Simulation summary

RPBE//rev-vdW-DF2 gives the decomposition of adsorbed MoOI4 to adsorbed MoOI3 and adsorbed I on the silicon-terminated (10-11) face of hexagonal MoSi2 (remark: the saddle has no imaginary mode on a rigid slab; the saddle is mainly another motion than the bond's breaking; further bonds break past the saddle) a reaction barrier measured from the adsorbed reactant of 0.16 eV and a TS energy vs. gas-phase reactant of -1.66 eV.
optB88-vdW//rev-vdW-DF2 gives Mo(PF3)3* → Mo(PF3)2* + PF3* on Si-terminated Mo3Si(110) (remark: the same calculation in rev-vdW-DF2 missed its lab check) a reaction barrier measured from the adsorbed reactant of 1.21 eV.
RPBE//rev-vdW-DF2 predicts that the dissociation of adsorbed CH2C(O)CCO into adsorbed CHC(O)CCO and H on Ir(211) has a reaction barrier measured from the adsorbed reactant of 0.47 eV.
rev-vdW-DF2 gives the reaction Ru(dmbd)(CO)3* → Ru(CH3C(CH)C(CH2)CH3)(CO)3* + H* on Ru(0001) precovered with 10.1 H per nm² (1.59 nm² cell, dmbd: 2,3-dimethylbutadiene) (remark: this method missed its lab check on clean surfaces' barriers; the search may have missed a lower arrangement of the layer) a reaction barrier measured from the adsorbed reactant of 0.66 eV and a TS energy vs. gas-phase reactant of -2.47 eV.
rev-vdW-DF2 gives the reaction CH2CHCH* → C2H2* + CH2* on Si-terminated MnP-type RhSi(011) (axes b < a < c) (remark: this method missed its lab check) a reaction barrier measured from the adsorbed reactant of 1.68 eV.
rev-vdW-DF2 predicts that the dissociation step *SiH3N(CH3)2 → *N(CH3)2 + *SiH3 on the (110) facet of W (remark: this method missed its lab check; it probably has a faster way to split) has a reaction barrier measured from the adsorbed reactant of 0.47 eV and a TS energy vs. gas-phase reactant of -2.81 eV.
rev-vdW-DF2 gives the dissociation of adsorbed Mo(NH)(OH)Cl into adsorbed Mo(NH)(OH) and Cl on Mo/N-terminated β-Mo2N(001) (remark: this method missed its lab check) a reaction barrier measured from the adsorbed reactant of 0.09 eV.
RPBE//rev-vdW-DF2 predicts that cyclo[C(O)CCHCHCHCHCHCH]* → cyclo[C(O)CCCHCHCHCHCH]* + H* on Cu(111) has a reaction barrier measured from the adsorbed reactant of 1.30 eV.
RPBE//rev-vdW-DF2 gives the reaction CCCHCHCC* → CCHCHCC* + C* on Mo(110) a reaction barrier measured from the adsorbed reactant of 1.23 eV.
optB88-vdW//rev-vdW-DF2 predicts that the reaction Ni(Me-amd)* → Ni(CH3NC(CH2)NCH3)* + H* on Si-terminated NiSi2(111) (Me-amd: N,N'-dimethylacetamidinate) (remark: the same calculation in rev-vdW-DF2 missed its lab check) has a reaction barrier measured from the adsorbed reactant of 1.49 eV.
r²SCAN+rVV10//rev-vdW-DF2 gives the reaction C2H4* → CH2CH* + H* on Rh(111) (remark: the same calculation in rev-vdW-DF2 missed its lab check; the slab's lower magnetic state isn't used) a reaction barrier measured from the adsorbed reactant of 0.44 eV and a TS energy vs. gas-phase reactant of -1.05 eV.
RPBE//rev-vdW-DF2 predicts that the reaction Hf(N(CH3)2)(Cp)* → Hf(Cp)* + N(CH3)2* on Si-terminated HfSi(210) (axes b < c < a) has a reaction barrier measured from the adsorbed reactant of 1.42 eV.
optB88-vdW//rev-vdW-DF2 gives SiH3SiH2SiH2(ads) → SiH2SiH2(ads) + SiH3(ads) on mixed-terminated (Co/Si) CoSi(100) (remark: the same calculation in rev-vdW-DF2 missed its lab check; an adsorbate has partly split) a reaction barrier measured from the adsorbed reactant of 0.40 eV.
RPBE//rev-vdW-DF2 predicts that Si(CH3)2(OC(CH3)(CHC(CH3)(O)))* → Si(CH3)(OC(CH3)(CHC(CH3)(O)))* + CH3* on the Ni(111) surface has a reaction barrier measured from the adsorbed reactant of 0.65 eV.
rev-vdW-DF2 gives AlH2F(ads) → AlHF(ads) + H(ads) on Al-terminated Al3Ta(110) (remark: this method missed its lab check; the top lies below the separated reactants or products) a reaction barrier measured from the adsorbed reactant of 0.48 eV and a TS energy vs. gas-phase reactant of -1.55 eV.
optB88-vdW//rev-vdW-DF2 gives HCHO* → CH2* + O* on Si-terminated CoSi2(111) with 16.1 Si/nm² preadsorbed (surface cell area 1.12 nm²) (remark: the same calculation in rev-vdW-DF2 missed its lab check on clean surfaces' barriers) a reaction barrier measured from the adsorbed reactant of 1.16 eV, an E_a,rev (from separately adsorbed products) of 0.92 eV, a TS energy vs. gas-phase reactant of -0.35 eV and a coverage-induced shift of the transition-state energy from its clean-surface value, both relative to the gas phase of 0.34 eV.
r²SCAN+rVV10//rev-vdW-DF2 gives the bond-breaking step that turns adsorbed Al(CH3)ClF into adsorbed Al(CH3)Cl plus fluorine adatom on Al/Ir-terminated IrAl(110) (remark: the same calculation in rev-vdW-DF2 missed its lab check) a reaction barrier measured from the adsorbed reactant of 1.09 eV and a TS energy vs. gas-phase reactant of -1.26 eV.
optB88-vdW//rev-vdW-DF2 gives the reaction AlH3I(a) → AlH3(a) + I(a) on Al-terminated γ-TiAl(110) (remark: the same calculation in rev-vdW-DF2 missed its lab check; a bond is so stretched that an adsorbate may be little more than its pieces) a reaction barrier measured from the adsorbed reactant of 0.53 eV.
rev-vdW-DF2 gives the reaction AlH2(acac)* → AlH(acac)* + H* on Al-terminated θ-CuAl2(001) (acac: acetylacetonate) (remark: this method missed its lab check; the surface itself rearranges) a reaction barrier measured from the adsorbed reactant of 0.75 eV.
rev-vdW-DF2 gives the reaction SiCl2I2* → SiCl2I* + I* on Si-terminated C54-TiSi2(111) (remark: this method missed its lab check) a reaction barrier measured from the adsorbed reactant of 0.20 eV and a TS energy vs. gas-phase reactant of -0.41 eV.
optB88-vdW//rev-vdW-DF2 gives the bond-breaking step that turns adsorbed AlClI into adsorbed AlI plus chlorine adatom on Al/Ni-terminated NiAl(110) (remark: the same calculation in rev-vdW-DF2 missed its lab check) a reaction barrier measured from the adsorbed reactant of 0.51 eV.
RPBE//rev-vdW-DF2 predicts that the bond-breaking step that turns adsorbed CH3NC(CH3)NCH2 into adsorbed CH3NC(CH3)NCH plus hydrogen adatom on Al/Co-terminated CoAl(110) (remark: the top lies below the separated reactants or products) has a reaction barrier measured from the adsorbed reactant of -0.05 eV and a TS energy vs. gas-phase reactant of -1.27 eV.
RPBE//rev-vdW-DF2 predicts that the reaction SiIN(CH3)2* → SiN(CH3)2* + I* on Si-terminated ZrSi2(021) (axes c < a < b) has a reaction barrier measured from the adsorbed reactant of 0.18 eV.
RPBE//rev-vdW-DF2 gives the dissociation of adsorbed CH3N(CH3)CH2CHN(CH3)CH3 into adsorbed CH3N(CH3)CHCHN(CH3)CH3 and H on Co(0001) a reaction barrier measured from the adsorbed reactant of 0.62 eV.
r²SCAN+rVV10//rev-vdW-DF2 predicts that SiCl4(ads) → SiCl3(ads) + Cl(ads) on Si-terminated TaSi2(10-12) (remark: the same calculation in rev-vdW-DF2 missed its lab check) has a reaction barrier measured from the adsorbed reactant of 0.58 eV and a TS energy vs. gas-phase reactant of 0.16 eV.
rev-vdW-DF2 predicts that the reaction SiC* → C* + Si* on Ni-terminated δ-Ni2Si(100) (axes b < a < c) (remark: this method missed its lab check; the surface itself rearranges) has a reaction barrier measured from the adsorbed reactant of 0.33 eV.
optB88-vdW//rev-vdW-DF2 predicts that the reaction Hacac* → acac* + H* on Si-terminated PtSi(011) (axes b < a < c) (Hacac: acetylacetone (enol), acac: acetylacetonate) (remark: the same calculation in rev-vdW-DF2 missed its lab check) has a reaction barrier measured from the adsorbed reactant of 1.02 eV and a TS energy vs. gas-phase reactant of -1.04 eV.